First-principles data

1. a single Al adatom on Mo(110): r²SCAN+rVV10 shortest distance to an Mo atom at the transition state of the lowest-barrier hop 2.54 Å, adatom height at the transition state of the easiest hop, relative to the clean surface's outermost atom 2.03 Å, Bader charge at the transition state of the lowest-barrier hop 0.58 e, adatom local spin magnetic moment, magnitude, by Hirshfeld analysis at the saddle of the minimum-barrier hop 0.00 μB